First-principles data

Crystal, Symmetry, System, Functional, Energy relative to the unstrained cell [meV/atom], "Mean in-plane stress, positive in tension [GPa]"
Ni2Ag3Cu2Ga, Pmmm, -1% biaxial strain in the (001) plane, PET-OMat-S (machine-learned potential), 0.773, -0.923